Relaxed structures from a DFT study of P on W's site at the 1/2⟨111⟩ edge dislocation in W (Im-3m)

They can include metastable forms and reference structures, such as a clean host or a free molecule. Learned potentials proposed many of the starting structures, and made any amorphous part.

The defect in the dipole's cell (PW608), relaxed in PBEsol with the first 428 atoms held:
609
Lattice="39.8148 0 0 0.4843 31.2347 -2.5757 0 0 7.7272" pbc="T T T"
W 0.711 15.689 -1.291
W 3.355 15.82 -1.294
W 6.01 15.929 -1.294
W 14.012 15.882 -1.284
W 8.679 15.984 -1.291
W 11.351 15.967 -1.287
W 27.293 19.743 -1.307
W 29.903 19.706 -1.28
W 32.508 19.807 -1.268
W 24.691 19.888 -1.308
W 22.074 20.048 -1.298
W 35.114 19.969 -1.275
W 37.748 20.111 -1.284
W 0.592 20.234 -1.29
W 19.429 20.182 -1.291
W 3.272 20.339 -1.292
W 16.762 20.297 -1.286
W 5.967 20.417 -1.292
W 11.377 20.444 -1.288
W 14.076 20.389 -1.286
W 8.672 20.455 -1.29
W 28.317 24.322 -1.302
W 25.301 24.433 -1.316
W 34.634 24.493 -1.264
W 22.467 24.559 -1.307
W 37.432 24.606 -1.277
W 0.388 24.712 -1.285
W 19.688 24.675 -1.297
W 3.152 24.807 -1.289
W 16.925 24.777 -1.291
W 5.909 24.88 -1.291
W 8.663 24.918 -1.29
W 11.415 24.911 -1.289
W 14.168 24.861 -1.289
W 28.538 28.661 -1.29
W 31.413 28.692 -1.287
W 25.661 28.755 -1.287
W 34.294 28.822 -1.287
W 22.781 28.905 -1.29
W 19.92 29.047 -1.291
W 37.164 28.962 -1.287
W 40.011 29.091 -1.287
W 3.028 29.21 -1.289
W 17.08 29.177 -1.29
W 5.849 29.31 -1.29
W 14.257 29.289 -1.29
W 8.653 29.368 -1.291
W 11.45 29.361 -1.29
W 31.744 24.36 -1.244
W 5.374 9.097 -0.057
W 7.901 9.272 -0.063
W 26.541 22.045 -0.076
W 0.574 0.068 -0.001
W 17.627 0.074 -0.002
W 3.426 0.197 -0.001
W 14.772 0.211 -0.003
W 6.273 0.311 -0.003
W 11.928 0.324 0
W 9.102 0.365 -0.002
W 34.573 4.195 0
W 37.372 4.295 -0.003
W 0.37 4.408 -0.006
W 3.21 4.536 -0.01
W 6.105 4.687 -0.01
W 12.079 4.715 -0.001
W 9.093 4.819 0
W 37.193 8.722 -0.002
W 39.901 8.827 -0.008
W 2.76 8.949 -0.023
W 10.375 9.293 0.041
W 37.052 13.234 0.002
W 39.701 13.363 0
W 2.523 13.502 -0.004
W 5.157 13.643 -0.005
W 7.801 13.742 -0.004
W 13.098 13.666 0.002
W 10.452 13.753 0
W 31.679 17.526 0.002
W 34.318 17.644 0.003
W 36.952 17.787 0.001
W 18.472 17.949 0.001
W 39.592 17.923 -0.003
W 2.43 18.047 -0.005
W 5.097 18.148 -0.005
W 15.82 18.071 0.002
W 7.779 18.21 -0.003
W 10.468 18.217 0
W 13.151 18.166 0.002
W 29.042 21.943 -0.008
W 23.981 22.227 -0.038
W 34.084 22.199 0.041
W 36.724 22.337 0.015
W 21.334 22.366 -0.014
W 18.644 22.481 -0.005
W 39.41 22.452 0.003
W 2.308 22.552 -0.002
W 5.031 22.632 -0.004
W 15.933 22.578 -0.001
W 7.758 22.681 -0.003
W 10.486 22.687 -0.001
W 13.212 22.651 0
W 27.516 26.477 0.012
W 30.499 26.459 -0.01
W 24.566 26.638 -0.007
W 33.462 26.607 0.008
W 21.699 26.785 -0.009
W 36.336 26.751 0.008
W 18.875 26.91 -0.005
W 39.164 26.873 0.003
W 2.158 26.983 0
W 16.072 27.02 -0.002
W 4.952 27.076 -0.002
W 7.733 27.134 -0.003
W 10.508 27.145 -0.002
W 13.285 27.104 -0.001
W 33.269 30.965 0
W 36.119 31.087 -0.002
W 38.972 31.217 -0.001
W 12.895 9.13 0.063
W 31.534 22.019 0.076
W 7.845 6.914 1.249
W 33.685 1.962 1.288
W 36.509 2.071 1.286
W 39.346 2.193 1.285
W 2.385 2.325 1.284
W 13.895 2.44 1.286
W 5.261 2.468 1.286
W 8.141 2.579 1.282
W 11.014 2.568 1.288
W 36.365 6.465 1.286
W 39.13 6.564 1.281
W 2.091 6.674 1.271
W 4.908 6.789 1.259
W 11.331 6.902 1.325
W 36.219 10.936 1.29
W 38.894 11.047 1.287
W 1.731 11.175 1.279
W 4.355 11.326 1.27
W 6.958 11.479 1.267
W 9.565 11.543 1.288
W 12.173 11.461 1.306
W 33.473 15.345 1.292
W 36.124 15.464 1.291
W 38.766 15.598 1.287
W 1.592 15.734 1.284
W 14.896 15.844 1.292
W 4.239 15.86 1.281
W 12.24 15.945 1.29
W 6.899 15.955 1.283
W 9.57 15.986 1.287
W 28.16 19.714 1.275
W 30.771 19.728 1.302
W 25.556 19.831 1.266
W 33.374 19.86 1.307
W 22.949 19.998 1.275
W 35.988 20.02 1.298
W 20.313 20.139 1.283
W 38.631 20.154 1.289
W 1.483 20.271 1.284
W 17.653 20.261 1.288
W 4.169 20.369 1.283
W 6.868 20.435 1.285
W 12.278 20.431 1.289
W 14.973 20.361 1.29
W 9.574 20.457 1.287
W 29.625 24.324 1.299
W 26.275 24.381 1.25
W 32.724 24.407 1.321
W 23.402 24.52 1.266
W 35.573 24.531 1.308
W 20.612 24.637 1.277
W 38.357 24.643 1.295
W 1.309 24.746 1.289
W 17.845 24.745 1.283
W 4.072 24.835 1.286
W 15.086 24.836 1.286
W 6.828 24.898 1.285
W 9.58 24.921 1.286
W 12.332 24.899 1.287
W 26.622 28.713 1.289
W 29.496 28.659 1.29
W 32.372 28.73 1.287
W 23.739 28.855 1.287
W 35.253 28.87 1.289
W 20.871 29.001 1.285
W 38.115 29.006 1.289
W 1.141 29.131 1.288
W 18.025 29.135 1.285
W 3.97 29.246 1.286
W 6.786 29.336 1.285
W 12.383 29.343 1.285
W 15.196 29.255 1.286
W 9.586 29.374 1.285
W 3.644 8.994 2.544
W 6.228 9.16 2.504
W 8.746 9.3 2.54
W 27.375 21.99 2.507
W 24.843 22.174 2.525
W 1.525 0.112 2.575
W 4.377 0.238 2.574
W 15.724 0.166 2.573
W 7.218 0.338 2.571
W 12.874 0.291 2.574
W 10.042 0.362 2.574
W 35.505 4.226 2.575
W 38.308 4.331 2.572
W 1.313 4.449 2.568
W 4.167 4.583 2.566
W 7.089 4.737 2.574
W 13.058 4.661 2.581
W 10.076 4.81 2.566
W 38.098 8.755 2.572
W 0.982 8.865 2.564
W 11.222 9.255 2.642
W 35.28 13.158 2.579
W 37.936 13.276 2.577
W 0.766 13.408 2.574
W 3.401 13.55 2.571
W 13.976 13.623 2.578
W 6.037 13.683 2.571
W 11.336 13.732 2.577
W 8.685 13.758 2.573
W 32.56 17.559 2.578
W 35.196 17.692 2.578
W 37.831 17.834 2.575
W 0.66 17.966 2.572
W 16.705 18.033 2.577
W 3.317 18.084 2.57
W 14.043 18.138 2.578
W 5.99 18.174 2.571
W 8.675 18.219 2.573
W 11.364 18.205 2.576
W 29.852 21.943 2.608
W 32.369 22.081 2.645
W 34.953 22.248 2.605
W 22.222 22.323 2.556
W 19.544 22.444 2.569
W 37.614 22.377 2.585
W 0.498 22.487 2.577
W 16.838 22.548 2.574
W 3.215 22.581 2.572
W 14.12 22.63 2.576
W 5.939 22.653 2.572
W 8.667 22.688 2.573
W 11.395 22.68 2.575
W 28.518 26.434 2.583
W 31.505 26.505 2.575
W 25.536 26.583 2.568
W 22.649 26.739 2.566
W 34.427 26.659 2.583
W 37.282 26.793 2.581
W 19.814 26.871 2.57
W 40.102 26.911 2.577
W 3.09 27.016 2.574
W 17.005 26.986 2.572
W 5.88 27.1 2.573
W 8.658 27.144 2.573
W 11.433 27.137 2.574
W 14.212 27.08 2.574
W 31.377 30.904 2.578
W 34.218 31.004 2.575
W 37.07 31.13 2.574
W 3.022 6.712 3.841
W 5.87 6.835 3.829
W 5.223 11.382 3.842
W 7.826 11.514 3.846
W 26.424 19.783 3.842
W 23.821 19.945 3.847
W 27.263 24.342 3.824
W 24.346 24.479 3.839
W 21.538 24.598 3.849
W 34.625 1.996 3.863
W 37.454 2.111 3.861
W 0.48 2.236 3.86
W 3.342 2.372 3.86
W 14.856 2.39 3.862
W 6.223 2.512 3.862
W 11.973 2.532 3.86
W 9.099 2.584 3.859
W 37.286 6.497 3.86
W 0.238 6.599 3.854
W 8.96 6.919 3.85
W 12.319 6.864 3.899
W 37.113 10.971 3.865
W 39.78 11.088 3.86
W 2.609 11.222 3.852
W 13.041 11.413 3.883
W 10.437 11.53 3.874
W 34.358 15.382 3.868
W 37.005 15.508 3.865
W 39.646 15.643 3.862
W 2.473 15.778 3.858
W 15.778 15.802 3.867
W 5.124 15.897 3.857
W 13.127 15.916 3.867
W 7.788 15.974 3.86
W 10.46 15.981 3.864
W 29.031 19.7 3.86
W 31.639 19.763 3.882
W 34.242 19.916 3.879
W 21.195 20.095 3.856
W 36.866 20.067 3.87
W 18.542 20.222 3.863
W 39.518 20.195 3.863
W 2.377 20.306 3.859
W 15.868 20.331 3.865
W 5.068 20.395 3.859
W 7.77 20.447 3.861
W 13.178 20.412 3.865
W 10.476 20.453 3.863
W 30.748 24.329 3.899
W 33.686 24.453 3.89
W 36.505 24.568 3.879
W 18.767 24.71 3.857
W 39.28 24.678 3.868
W 2.231 24.778 3.863
W 16.005 24.808 3.861
W 4.99 24.859 3.861
W 7.746 24.911 3.861
W 10.498 24.919 3.862
W 13.25 24.882 3.862
W 27.58 28.676 3.862
W 30.454 28.664 3.868
W 24.7 28.804 3.863
W 33.333 28.774 3.864
W 36.209 28.917 3.865
W 21.824 28.954 3.861
W 39.063 29.049 3.864
W 18.971 29.092 3.86
W 2.086 29.171 3.863
W 16.137 29.217 3.861
W 4.91 29.28 3.861
W 13.319 29.319 3.861
W 7.72 29.356 3.861
W 10.518 29.371 3.861
W 16.676 0.12 5.149
W 5.325 0.277 5.149
W 13.822 0.253 5.149
W 8.161 0.356 5.148
W 36.438 4.259 5.149
W 39.246 4.369 5.146
W 2.259 4.491 5.142
W 5.133 4.634 5.141
W 11.078 4.768 5.137
W 39.001 8.79 5.146
W 1.873 8.905 5.135
W 4.513 9.043 5.108
W 7.064 9.223 5.073
W 1.645 13.455 5.149
W 4.278 13.598 5.146
W 6.918 13.717 5.147
W 38.711 17.879 5.149
W 1.544 18.008 5.147
W 4.206 18.118 5.146
W 6.884 18.195 5.147
W 28.222 21.951 5.107
W 25.703 22.115 5.086
W 23.107 22.277 5.124
W 20.442 22.406 5.141
W 17.742 22.515 5.148
W 4.122 22.608 5.147
W 6.848 22.669 5.148
W 29.501 26.424 5.149
W 23.604 26.691 5.143
W 20.755 26.829 5.144
W 17.939 26.949 5.147
W 6.806 27.119 5.148
W 9.583 27.148 5.149
W 15.141 27.052 5.149
W 39.438 0.025 5.15
W 2.475 0.155 5.151
W 10.984 0.347 5.151
W 14.028 4.606 5.156
W 8.095 4.783 5.159
W 36.287 8.69 5.151
W 12.057 9.2 5.225
W 9.556 9.3 5.156
W 36.167 13.195 5.154
W 38.819 13.319 5.152
W 12.218 13.703 5.154
W 9.568 13.762 5.15
W 33.439 17.599 5.154
W 36.074 17.739 5.153
W 17.589 17.992 5.153
W 14.932 18.106 5.154
W 9.572 18.221 5.15
W 12.259 18.189 5.153
W 30.696 21.97 5.212
W 33.223 22.145 5.207
W 35.836 22.293 5.172
W 38.511 22.415 5.157
W 1.403 22.52 5.151
W 15.027 22.606 5.151
W 9.577 22.69 5.15
W 12.304 22.668 5.151
W 26.515 26.529 5.15
W 32.489 26.555 5.159
W 35.384 26.706 5.16
W 38.225 26.834 5.155
W 1.223 26.947 5.152
W 4.022 27.047 5.15
W 12.358 27.123 5.15
W 32.322 30.931 5.152
W 35.168 31.045 5.15
W 38.021 31.173 5.15
W 35.567 2.032 6.438
W 38.399 2.151 6.436
W 1.431 2.28 6.436
W 4.301 2.42 6.437
W 12.933 2.49 6.436
W 7.182 2.55 6.436
W 10.057 2.582 6.439
W 35.444 6.435 6.438
W 38.208 6.53 6.435
W 1.163 6.636 6.426
W 3.961 6.749 6.413
W 6.849 6.882 6.393
W 35.324 10.903 6.442
W 38.005 11.008 6.439
W 0.849 11.131 6.433
W 3.483 11.273 6.424
W 6.089 11.435 6.417
W 8.694 11.537 6.429
W 35.241 15.422 6.443
W 37.886 15.553 6.44
W 13.293 6.811 6.466
W 10.273 6.922 6.451
W 11.304 11.501 6.455
W 19.3 15.62 -1.288
W 16.66 15.757 -1.285
W 26.23 4.133 0.006
W 29.007 4.1 0.001
W 31.785 4.125 0.001
W 23.456 4.193 -0.004
W 20.667 4.302 0.002
W 17.844 4.417 0.005
W 14.993 4.554 0.006
W 23.577 8.638 0.02
W 26.293 8.575 -0.021
W 29.016 8.553 -0.004
W 31.741 8.573 0.004
W 34.473 8.634 0.001
W 20.871 8.729 0.001
W 18.163 8.838 0.008
W 15.493 8.967 0.025
W 26.332 13.042 0.001
W 29.019 13.016 -0.001
W 31.709 13.045 0.002
W 23.664 13.136 -0.009
W 34.389 13.123 0.003
W 21.014 13.245 -0.005
W 18.367 13.382 -0.001
W 15.733 13.527 0.003
W 26.379 17.538 -0.005
W 29.029 17.481 -0.002
W 23.743 17.666 -0.005
W 21.112 17.811 -0.002
W 27.61 30.897 -0.002
W 30.433 30.888 0.002
W 24.773 30.994 0.001
W 21.92 31.125 0.001
W 25.275 1.931 1.289
W 28.073 1.876 1.286
W 30.874 1.888 1.287
W 22.46 2.028 1.289
W 19.626 2.155 1.29
W 16.773 2.291 1.288
W 28.086 6.333 1.289
W 30.843 6.334 1.289
W 22.59 6.43 1.284
W 25.341 6.376 1.292
W 33.603 6.383 1.288
W 19.831 6.534 1.29
W 17.065 6.649 1.302
W 14.25 6.765 1.31
W 25.409 10.817 1.288
W 28.107 10.78 1.287
W 30.819 10.793 1.289
W 33.526 10.847 1.29
W 22.723 10.924 1.278
W 20.055 11.022 1.284
W 17.405 11.145 1.294
W 14.776 11.299 1.302
W 25.468 15.322 1.282
W 28.132 15.257 1.282
W 30.807 15.268 1.288
W 22.819 15.44 1.282
W 20.178 15.574 1.287
W 17.54 15.712 1.29
W 18.581 0.029 2.574
W 27.163 4.105 2.576
W 29.934 4.101 2.575
W 32.714 4.144 2.576
W 24.384 4.176 2.576
W 21.592 4.259 2.577
W 18.786 4.376 2.58
W 15.949 4.506 2.583
P 24.48 8.605 2.576
W 27.178 8.563 2.575
W 29.911 8.554 2.577
W 32.654 8.59 2.577
W 21.783 8.696 2.573
W 35.378 8.661 2.577
W 19.069 8.799 2.579
W 16.378 8.921 2.594
W 13.756 9.071 2.624
W 27.231 13.037 2.572
W 29.918 13.021 2.575
W 24.553 13.095 2.57
W 32.605 13.067 2.578
W 21.89 13.213 2.571
W 19.245 13.336 2.574
W 16.609 13.477 2.577
W 27.26 17.509 2.571
W 29.911 17.483 2.576
W 24.62 17.618 2.571
W 21.989 17.764 2.574
W 19.354 17.903 2.576
W 28.552 30.883 2.577
W 25.72 30.953 2.575
W 22.872 31.079 2.577
W 20.016 31.216 2.575
W 26.21 1.902 3.864
W 29.008 1.871 3.864
W 31.808 1.908 3.863
W 23.401 1.995 3.863
W 20.575 2.114 3.867
W 17.726 2.244 3.865
W 26.269 6.334 3.868
W 29.015 6.322 3.866
W 31.763 6.348 3.863
W 23.519 6.425 3.859
W 34.523 6.407 3.864
W 20.764 6.508 3.865
W 17.992 6.609 3.872
W 15.195 6.724 3.884
W 26.318 10.818 3.862
W 29.019 10.785 3.864
W 31.723 10.804 3.863
W 23.629 10.87 3.855
W 34.426 10.873 3.866
W 20.954 10.974 3.859
W 18.289 11.102 3.865
W 15.65 11.245 3.875
W 26.356 15.296 3.858
W 29.025 15.254 3.861
W 31.696 15.286 3.865
W 23.702 15.395 3.857
W 21.06 15.525 3.862
W 18.42 15.667 3.865
W 22.532 4.236 5.147
W 25.377 8.592 5.127
W 28.119 13.019 5.149
W 25.444 13.075 5.15
W 22.781 13.161 5.14
W 20.129 13.289 5.148
W 28.143 17.488 5.149
W 25.498 17.577 5.147
W 22.866 17.714 5.148
W 26.666 30.922 5.15
W 25.31 4.141 5.156
W 28.079 4.104 5.152
W 30.859 4.11 5.152
W 33.642 4.168 5.151
W 19.727 4.338 5.154
W 16.9 4.461 5.158
W 28.094 8.555 5.15
W 30.83 8.562 5.152
W 33.562 8.61 5.154
W 22.662 8.668 5.17
W 19.955 8.763 5.158
W 17.269 8.877 5.16
W 14.617 9.016 5.188
W 30.813 13.03 5.152
W 33.497 13.092 5.154
W 17.488 13.428 5.151
W 14.855 13.576 5.154
W 30.796 17.499 5.152
W 20.232 17.86 5.151
W 29.493 30.877 5.152
W 23.823 31.034 5.153
W 20.969 31.172 5.151
W 27.144 1.885 6.439
W 29.94 1.877 6.44
W 32.746 1.933 6.439
W 24.338 1.961 6.44
W 21.516 2.07 6.441
W 18.678 2.199 6.441
W 15.815 2.34 6.439
W 27.181 6.331 6.439
W 29.93 6.326 6.44
W 24.429 6.395 6.439
W 32.684 6.363 6.441
W 21.672 6.466 6.441
W 18.912 6.571 6.446
W 24.519 10.844 6.435
W 27.217 10.799 6.437
W 29.921 10.786 6.439
W 32.626 10.824 6.441
W 21.834 10.949 6.434
W 19.169 11.061 6.439
W 16.525 11.194 6.447
W 27.245 15.274 6.434
W 29.915 15.256 6.439
W 32.585 15.313 6.443
W 24.584 15.354 6.433
W 21.938 15.483 6.435
W 16.132 6.686 6.456
W 13.908 11.356 6.457
